First-principles data

## the gas-phase reaction SiMe(NMe2)3 + NH3 → Si(NH2)(NMe2)3 + CH4
transition-state theory on PBE0-D3(BJ) results
remark: not checked against measurements; the barrier from the reactants' complex may be much higher
decadic logarithm of the rate per molecule (s⁻¹) at T = 200 °C with 100 Pa of the co-reactant: -22.8
decadic logarithm of the rate per molecule (s⁻¹) at T = 300 °C with 100 Pa of the co-reactant: -18.4
decadic logarithm of the rate per molecule (s⁻¹) at T = 400 °C with 100 Pa of the co-reactant: -15.3

## a-In–Ga–Zn–O with cation ratio In:Ga:Zn = 1:2:1, O atom (bonded to 1 In, 1 Ga and 2 Zn at 1.88 to 2.35 Å), quenched sample no. 3, free of defects
r2SCAN with semicore states results
remark: such values missed their lab check; a learned potential made the glass
nuclear quadrupole coupling constant C_Q of ¹⁷O: 1.60 MHz

## a 4-atom Sn cluster on hydroxylated α-Al2O3(0001), with 15.3 bridging OH per nm², lowest flat-lying form
r2SCAN+rVV10 results
remark: the flat form isn't level
shortest intracluster Sn–Sn distance: 2.76 Å
closest contact with a surface O atom: 2.42 Å
Q<sub>Bader</sub> of the cluster: 0.09 e
net spin magnetisation of the cluster by Hirshfeld partitioning: 0.0 μ_B
cluster adhesion energy referenced to the unrelaxed gas-phase cluster in its supported shape (positive means bound): 1.43 eV

## gas-phase dissociative ionization e⁻ + GeH(vinyl) → GeH + C2H3⁺ + 2 e⁻
CCSD(T)//ωB97X-D3(BJ) results
remark: not checked against measurements
thermochemical threshold at 0 K: 11.78 eV

## gaseous SeF, name: selenium monofluoride
binary-encounter-Bethe (BEB) theory on Hartree-Fock orbitals with an ωB97M-V threshold results
remark: not checked against measurements
total electron-impact ionization cross section at 10 eV: 0.00844 Å²
total electron-impact ionization cross section at 12 eV: 0.305 Å²
total electron-impact ionization cross section at 15 eV: 0.893 Å²
total electron-impact ionization cross section at 20 eV: 1.77 Å²
total electron-impact ionization cross section at 30 eV: 3.16 Å²
total electron-impact ionization cross section at 50 eV: 4.32 Å²

## wurtzite GaN, point defect N<sub>i</sub>, total spin moment of 2 μB in the +1 charge state and 1 μB in the 0 charge state
HISS results
remark: such values missed their lab check
lattice relaxation energy in charge state +1, starting from the relaxed structure of charge state 0: 1.06 eV
electron–phonon coupling strength (Huang–Rhys factor) in charge state +1, from the geometry of charge state 0: 26
effective vibrational energy ħΩ of the charge +1 state along the +1/0 configuration coordinate: 37 meV
lattice relaxation energy in charge state 0, starting from the relaxed structure of charge state +1: 0.93 eV
electron–phonon coupling strength (Huang–Rhys factor) in charge state 0, from the geometry of charge state +1: 22
effective vibrational energy ħΩ of the charge 0 state along the +1/0 configuration coordinate: 38 meV

## TiN (Fm-3m), gold incorporated on the nitrogen sublattice, rich limits set by the pure elements or spontaneous vacancies, ignoring other compounds
optB86b-vdW on r2SCAN geometries results
remark: not checked against measurements
heat of solution of bulk gold at the Ti-rich limit: 5.17 eV
heat of solution of bulk gold at the N-rich limit: 7.69 eV

## reaction RhF<sub>2</sub>(NH<sub>2</sub>)(g) + e⁻ → RhF(NH<sub>2</sub>)⁺(g) + F(g) + 2e⁻
B2GP-PLYP-D3(BJ)//ωB97X-D3(BJ) results
remark: not checked against measurements; a ground state's spin is unsure; spin-contaminated
thermochemical threshold at 0 K: 12.69 eV

## gaseous PdCl2, name: palladium dichloride
CCSD(T)//ωB97X-D3(BJ) results
remark: not checked against measurements
vertical ionization energy: 10.60 eV
IP_ad: 10.57 eV
EA (vertical): 4.04 eV
adiabatic electron affinity E<sub>ea</sub>: 4.17 eV
vertical detachment energy of the anion: 4.45 eV

## electron-impact ion-pair formation from gas-phase Hf(SH) giving Hf⁺ + SH⁻
ωB97M-V//ωB97X-D3(BJ) results
remark: not checked against measurements; spin-contaminated; an atom's spin-orbit lowering may be too small; the neutral has a lower form
thermochemical threshold at 0 K: 7.95 eV

## Si-I, Sn<sub>Si</sub>–N<sub>i</sub> complex, charge 0, spin 1/2, about Cs symmetry, nucleus: Si with 1 N at 1.76 Å, 3 Si at 2.32 to 2.65 Å and 1 Sn at 2.63 Å, 2.65 Å from the atom with the most spin
r2SCAN on HSE06 geometries results
remark: sensitive to the k-mesh; the isotropic part lacks core polarization
²⁹Si Fermi contact term: -35.5 MHz
axial component b of the ²⁹Si hyperfine tensor (A∥ = a + 2b): -2.95 MHz

## Ru<sub>2</sub>Al<sub>3</sub> (I4/mmm), O atoms dispersed at random in the lattice interstices, 6.0 defects per 100 lattice sites
PBEsol results
remark: a cell changed shape, which a film might not allow
N(E<sub>F</sub>): 0.29 states/(eV atom)

## NaCl-type AlN with Sc substituting 33.3% of the cations, zero external stress, random alloy modelled by one Al<sub>32</sub>Sc<sub>16</sub>N<sub>48</sub> SQS
HSE06 on r2SCAN+rVV10 geometries results
remark: not checked against measurements
valence-band maximum relative to that of the wurtzite phase, aligned at the anions: 1.16 eV
lowest unoccupied level relative to that of the wurtzite phase, aligned at the anions: -1.12 eV

## uncovered (111) face of CoSi<sub>2</sub> with a terminal silicon–cobalt–silicon trilayer, C atom (bonded to H, N and C, and to Si of the surface) of intact adsorbed pyrrole, 0.91 nm⁻² coverage
r2SCAN on r2SCAN+rVV10 geometries results
Q<sub>Bader</sub> of C (ground state): -0.02 e
QTAIM charge of C in the presence of the core hole, including the hole's charge: -0.92 e
increase in the adsorbate's Bader electron population with the core hole (an overestimate of the charge transfer): 0.63

## the fourth transition state in the aqueous cleavage of the Si-N bond of Si(NH2)2F-NHSiH3 (a cluster model of silicon nitride) by HF, 4 further explicit waters, etchant at 1 mol/L, associative path; at this point: H transfer
B3LYP-D4/C-PCM results
Si–N(leaving group) distance: 1.910 Å
imaginary frequency magnitude: 681 cm⁻¹

## ZnF2(110), reaction Zn(CO)2* + 2 F* → Zn vacancy + ZnF2(CO)2(g) at a top Zn atom (originally bonded to 5 F), 1.65 nm² cell
ωB97M-V//r2SCAN+rVV10 results
remark: not checked against measurements; a state may be metastable
desorption energy (E<sub>des</sub>) of the etch product: 3.05 eV